crystal & space group & system & theory & remark & substitutional energy [eV] \\
\hline
hexagonal MnCoGe & P6_3/mmc & Rh substituting for Co, 1/12 substitution & LDA & doubtful: it includes the strain energy of another functional's geometry & 0.12 \\
Cd3HgZn4S8 & Pm & In substituting for Cd (site 3 of 3), 1 in 6 & PET-MAD-S 1.6 (machine-learned potential) & - & 0.23 \\
rhombohedral Zr2ZnN & R-3m & Ti substituting for Zr, 1/14 substitution & rev-vdW-DF2 & doubtful: it includes the strain energy of another functional's geometry & 0.02 \\
beta-SrCN2 & R-3m & Ge substituting for N, 1/16 substitution & PBEsol & - & 4.87 \\
tetragonal CoTe & P4/nmm & Cl substituting for Te, 1/16 substitution & HSE06 & doubtful: it includes the strain energy of another functional's geometry & 0.39 \\
ScNiCu & I4mm & Pd substituting for Cu, 1 in 9 & HSE06 & - & -0.99 \\
orthorhombic Mg2SiO4 & Cmc2_1 & Lu substituting for Mg (4-fold site), 1/12 substitution & r²SCAN & - & 1.97 \\
monoclinic Ag2InGaSe2Te2 & C2 & Bi substituting for Se, 1/8 substitution & r2SCAN+rVV10 & doubtful: it includes the strain energy of another functional's geometry & 1.79 \\
hexagonal Ti5Ge3 & P6_3/mcm & Ir substituting for Ge, 1/12 substitution & LDA & doubtful: it includes the strain energy of another functional's geometry & 0.80 \\
rhombohedral BaSrPtZn & R3m & Mg substituting for Sr, 1/7 substitution & r2SCAN+SOC & doubtful: it includes the strain energy of another functional's geometry & 0.78 \\
fergusonite YNbO4 & C2/c & Ga substituting for Nb, 1 in 4 & TPSS & doubtful: it includes the strain energy of another functional's geometry & 6.62 \\
SnGe9Si2 & Cm & As substituting for Ge (site 4 of 9), 1 in 27 & MS-PBEl & doubtful: it includes the strain energy of another functional's geometry & 0.55 \\
tetragonal MgLaSn2 & I-42m & Cd substituting for Mg, 1/8 substitution & HSE06 & - & 0.30 \\
davemaoite (CaSiO3) & Pm-3m & Ir substituting for Si, 1/7 substitution & r2SCAN+rVV10 & - & 8.21 \\
trigonal Zr6NO & P-31c & F substituting for O, 1/4 substitution & r²SCAN & - & 1.73 \\
monoclinic La2YLuO6 & P2_1/c & Ti substituting for Lu, 1/4 substitution & PBEsol & - & 1.86 \\